Computed values

Si0.5Ge0.5(100)-(2×1), with one Cl on each dimer atom, one impact of a neutral 25 eV Xe atom, incident along the normal, on a line that passes 0.53 Å from Cl 2.0 Å above the top and 1.22 Å from Ge at the top, slab at 0 K by r2SCAN molecular dynamics (remark: one trajectory, not a mean) → smallest projectile–Cl internuclear distance during the collision 2.03 angstrom, smallest projectile–Ge internuclear distance during the collision 2.80 angstrom, smallest projectile–Si internuclear distance during the collision 2.77 angstrom, maximum recoil energy Er,max of Si slab atoms 3.76 eV, maximum recoil energy Er,max of Ge slab atoms 12.34 eV, maximum recoil energy Er,max of Cl slab atoms 3.97 eV